Simulation summary

KLiSO4 (P31c) by r²SCAN → mean on-site force constant Φ_ii of K 35 N/m, mean on-site force constant Φ_ii of Li 80 N/m, mean on-site force constant Φ_ii of S 1267 N/m, mean on-site force constant Φ_ii of O 363 N/m
CsBe2(BO3)F2 (R32) by r²SCAN → mean on-site force constant Φ_ii of Cs 38 N/m, mean on-site force constant Φ_ii of Be 283 N/m, mean on-site force constant Φ_ii of B 679 N/m, mean on-site force constant Φ_ii of O 415 N/m, mean on-site force constant Φ_ii of F 122 N/m
barium zirconium sulfide (Ba2Zr3S8) (C2/m, no. 12) by r2SCAN+rVV10 → mean on-site force constant Φ_ii of Ba 79 N/m, mean on-site force constant Φ_ii of Zr 168 N/m, mean on-site force constant Φ_ii of S 112 N/m
Ni2NbBO6 (Pnma, no. 62) by r2SCAN+U → mean on-site force constant Φ_ii of Ni 206 N/m, mean on-site force constant Φ_ii of Nb 554 N/m, mean on-site force constant Φ_ii of B 440 N/m, mean on-site force constant Φ_ii of O 277 N/m
rhodonite (manganese metasilicate) by r2SCAN+U → mean on-site force constant Φ_ii of Mn 137 N/m, mean on-site force constant Φ_ii of Si 742 N/m, mean on-site force constant Φ_ii of O 318 N/m
Nd4N2Te3 (Pnma) by r2SCAN+rVV10 → mean on-site force constant Φ_ii of Nd 156 N/m, mean on-site force constant Φ_ii of N 179 N/m, mean on-site force constant Φ_ii of Te 76 N/m
TaS3 (C2/m) by r2SCAN+rVV10 → mean on-site force constant Φ_ii of Ta 307 N/m, mean on-site force constant Φ_ii of S 174 N/m
olivine-type NaTmGeO4 by r²SCAN → mean on-site force constant Φ_ii of Na 64 N/m, mean on-site force constant Φ_ii of Tm 253 N/m, mean on-site force constant Φ_ii of Ge 596 N/m, mean on-site force constant Φ_ii of O 235 N/m
barium bismuth oxyborate (P21/m, no. 11) by r²SCAN → mean on-site force constant Φ_ii of Ba 109 N/m, mean on-site force constant Φ_ii of Bi 245 N/m, mean on-site force constant Φ_ii of B 422 N/m, mean on-site force constant Φ_ii of O 227 N/m
CrV2Se2S4 (Pc, no. 7) by r2SCAN+rVV10 → mean on-site force constant Φ_ii of Cr 229 N/m, mean on-site force constant Φ_ii of V 221 N/m, mean on-site force constant Φ_ii of Se 146 N/m, mean on-site force constant Φ_ii of S 152 N/m
copper zinc chromium sulfide (CuZnCr4S8) (F-43m, no. 216) by r²SCAN → mean on-site force constant Φ_ii of Cu 85 N/m, mean on-site force constant Φ_ii of Zn 110 N/m, mean on-site force constant Φ_ii of Cr 171 N/m, mean on-site force constant Φ_ii of S 150 N/m
antimony pentafluoride (C2/c, no. 15) by r2SCAN+rVV10 → mean on-site force constant Φ_ii of Sb 777 N/m, mean on-site force constant Φ_ii of F 175 N/m
sodium nickel carbonophosphate (P21/m, no. 11) by r2SCAN+U → mean on-site force constant Φ_ii of Na 57 N/m, mean on-site force constant Φ_ii of Ni 193 N/m, mean on-site force constant Φ_ii of C 908 N/m, mean on-site force constant Φ_ii of P 1015 N/m, mean on-site force constant Φ_ii of O 358 N/m
calcium manganese fluoride (Ca4MnF10) (R-3m, no. 166) by r2SCAN+U → mean on-site force constant Φ_ii of Ca 145 N/m, mean on-site force constant Φ_ii of Mn 108 N/m, mean on-site force constant Φ_ii of F 91 N/m
Na2Zn2Si2O7 (Ama2) by r²SCAN → mean on-site force constant Φ_ii of Na 51 N/m, mean on-site force constant Φ_ii of Zn 193 N/m, mean on-site force constant Φ_ii of Si 742 N/m, mean on-site force constant Φ_ii of O 305 N/m
LaMnSbO (P4/nmm, no. 129) by r²SCAN → mean on-site force constant Φ_ii of La 153 N/m, mean on-site force constant Φ_ii of Mn 95 N/m, mean on-site force constant Φ_ii of Sb 114 N/m, mean on-site force constant Φ_ii of O 115 N/m
Hg3Te2Br2 (I213, no. 199) by r2SCAN+rVV10 → mean on-site force constant Φ_ii of Hg 82 N/m, mean on-site force constant Φ_ii of Te 119 N/m, mean on-site force constant Φ_ii of Br 29 N/m
TiSe3 (P21/m) by r2SCAN+rVV10 → mean on-site force constant Φ_ii of Ti 168 N/m, mean on-site force constant Φ_ii of Se 124 N/m
fergusonite praseodymium niobate by r²SCAN → mean on-site force constant Φ_ii of Pr 212 N/m, mean on-site force constant Φ_ii of Nb 626 N/m, mean on-site force constant Φ_ii of O 211 N/m
Cd2P3I (C2/c) by r²SCAN → mean on-site force constant Φ_ii of Cd 70 N/m, mean on-site force constant Φ_ii of P 195 N/m, mean on-site force constant Φ_ii of I 47 N/m
Y3MgO (Pm-3m) by r²SCAN → mean on-site force constant Φ_ii of Y 102 N/m, mean on-site force constant Φ_ii of Mg 68 N/m, mean on-site force constant Φ_ii of O 98 N/m
barium calcium vanadium oxide (BaCa2V2O8) (R-3, no. 148) by r²SCAN → mean on-site force constant Φ_ii of Ba 107 N/m, mean on-site force constant Φ_ii of Ca 105 N/m, mean on-site force constant Φ_ii of V 808 N/m, mean on-site force constant Φ_ii of O 226 N/m
Hf8C5N3 (R-3m, no. 166) by r²SCAN → mean on-site force constant Φ_ii of Hf 265 N/m, mean on-site force constant Φ_ii of C 245 N/m, mean on-site force constant Φ_ii of N 187 N/m
strontium calcium sulfide (Sr2CaS3) (Immm, no. 71) by r2SCAN+rVV10 → mean on-site force constant Φ_ii of Sr 96 N/m, mean on-site force constant Φ_ii of Ca 75 N/m, mean on-site force constant Φ_ii of S 86 N/m